compound	system	functional	remark	result
gaseous PCl2(OSiMe3)	name: dichloro(trimethylsiloxy)phosphine	ωB97M-V//ωB97X-D3(BJ)	-	change in the cation's energy on relaxing from the neutral's geometry -0.92 eV
gaseous La(iPr-fmd)	name: (N,N'-diisopropylformamidinato)lanthanum	ωB97M-V//ωB97X-D3(BJ)	a ground state's spin is unsure	change in the cation's energy on relaxing from the neutral's geometry (the cation is rearranged) -0.02 eV; change in the anion's energy on relaxing from the neutral's geometry -0.12 eV
gaseous GeMe(NH2)	name: amido(methyl)germanium	ωB97M-V//ωB97X-D3(BJ)	-	change in the cation's energy on relaxing from the neutral's geometry -0.39 eV
gaseous FeMe2	name: dimethyliron	ωB97M-V//ωB97X-D3(BJ)	-	change in the cation's energy on relaxing from the neutral's geometry -1.07 eV; change in the anion's energy on relaxing from the neutral's geometry -0.01 eV